Simulation summary

Compound, Space group, Case, Theory, Theoretical minimum direct band gap [eV]
PbS2, P6_3mc, -, HSE06+D3(BJ), 1.016
BaSrZnAs2, Cmc2_1, cell parameters taken from BaSrZnP2, B1WC, 1.207
Cs2RbAlF6, R-3, cell parameters taken from Cs2RbRhF6, DD-r²SCANH, 12.05
Fr2NaGaF6, Fm-3m, -, RS-DDH+SOC, 9.329